First-principles data

1. surface reaction Al(N(CH3)2)2Br(ads) → Al(N(CH3)2)2(ads) + Br(ads) on Al3Ta(110) with Al termination: rev-vdW-DF2 Al-Br distance in the transition state (breaking bond) 3.70 Å, magnitude of the transition state's imaginary frequency (rigid slab) 24 cm-1, zero-point correction to the forward barrier -0.03 eV
2. α-cristobalite SiO2(101) slab bearing 4.9 single silanols (≡Si-OH) per square nanometer of surface, band of the O-H stretch of OH bonded to Si (3 modes per cell) at the reacting site after the step Hf-O-H* + ZrCl4 → Hf-O-ZrCl3* + HCl (earlier: HfCl4 binds at O-H and loses Cl as HCl, then H2O replaces the grafted group's Cl with OH, releasing HCl (three times)), 1.6 nm² cell: rev-vdW-DF2 (remark: not checked against measurements; the product may have lower forms) infrared intensity (per cell, field normal to the surface) 25 km/mol
3. amorphous InGaZnO4, O atom (neighbours Zn at 1.87 Å (which has 4 O), Zn at 1.90 Å (3 O), In at 2.04 Å (6 O); 3.32 Å from the defect) at an O vacancy (charge +1; the missing O was bonded to 2 In and 2 Zn; nearest metals Zn at 1.9 Å, In at 2.1 Å, In at 2.4 Å, Ga at 3.0 Å and Zn at 3.4 Å): HSE06 on r2SCAN geometries (remark: a learned potential made the glass; it may ionize in a larger cell; this form is never the stable one in HSE06) net s spin on the atom (in its PAW sphere) 0.006 electrons, net p spin on the atom (in its PAW sphere) 0.038 electrons
4. phosphosilicate glass (PSG) with P:Si = 1:8 (Si32P4O74 model), reaction P-O + HF → P-F + H-O of one molecule with one P-O bond, at one 1.55 Å bond picked as typical, with the attacked P bonded to 4 O, and the leaving O to 1 P and 1 Si at an angle of 147° to the bond, in the product: r2SCAN+rVV10 (remark: the glass is a bond-switching model) distance from the attacked P to the leaving O 3.00 Å, distance from the attacked P to the molecule's F 1.55 Å, distance from the molecule's F to the transferred H 3.85 Å, distance from the leaving O to the transferred H 0.98 Å
5. Ru (P6_3/mmc), V_Ru at the maximum of the generalized stacking fault energy curve for 1/3[1-100] slip on (0001): r²SCAN relaxation volume (far from the fault) -4.2 Å³
6. θ-Al2O3 (C2/m), Mg on Al's site, in its lowest form at each charge: HSEsol (remark: not checked against measurements) transition level above valence band (0/-1) 0.51 eV, pressure coefficient of the transition level's height above the valence band (0/-1) -4 meV/GPa, pressure coefficient of the transition level's depth below the conduction band (0/-1) 49 meV/GPa [lab value: Al2O3 (phase not stated): defect level above the valence band = 0.7 eV (for Mg, acceptor, Al site, hole emission energy, thermal annealing kinetics)]
7. A-La2O3, F_i: DD-RSH-CAM (remark: a lower state may be missing; this method missed its lab check) lowest stable charge -1 e
8. amorphous Si3N4 with F and NH surface densities of 4.3 and 4.3 nm⁻², respectively, etch step (*N)3SiF + H2O(g) → (*N)2SiF(OH) + *NH (H2O breaking the Si-N back bond), at the Si that starts bonded to F at 1.58, N at 1.73, N at 1.77 and N at 1.80 Å, whose 1.80 Å bond breaks, 1.16 nm² cell: HSE06-D3(BJ)//r2SCAN+rVV10 (remark: one patch of a glass that a learned potential made; one site of one small amorphous model; the surface is metastable, as it has a lower form) computed gap of the thin slab with its surface states (before the step) 4.97 eV, highest occupied level of the slab (before the step, relative to vacuum) -6.93 eV, lowest unoccupied level of the slab (before the step, relative to vacuum) -1.96 eV, computed gap of the thin slab with its surface states (at the transition state) 5.07 eV